r2SCAN+rVV10 predicts that titanium trisulfide (P21/m, #11) (species: BaCu2S2 KCuS, start: crystal) has an energy given off on taking up solid BaCu2S2 of 0.7 eV per formula unit of BaCu₂S₂ and a first-step BaCu2S2 uptake by mass of 228.1 %.